Crystal; Case; Functional; Remark; Excess stress per surface in the direction of the 5.04 Å cell edge (positive values tensile) [N/m]; Surface excess stress per side of the slab, at right angles to the 5.04 Å cell axis (negative if compressive) [N/m]; per-face excess shear stress magnitude along the 5.04 Å cell vector [N/m]
free-standing (001) slab of tetragonal (P42/nmc) HfO2 with 6 cation layers; indexed to lattice parameters 3.6, 3.6 and 5.2 Å, both faces N-substituted, each with 1 × (2 N for 3 O) per 25 Å² cell; r2SCAN+rVV10; "not checked against measurements; the film left that phase as it relaxed, and what it became depends on the search"; -1.11; -0.95; 4.94
free-standing (001) slab of polar orthorhombic (Pca21) Hf0.5Zr0.5O2 with 8 cation layers; c is the polar axis, cation planes alternate between Hf and Zr, top and bottom surfaces each have 2 O replaced by 2 × 2 F per cell (26 Å²), face names follow the as-cut polarization; r2SCAN+rVV10; "not checked against measurements; the film left that phase as it relaxed, and what it became depends on the search"; -8.79; -7.71; 0.01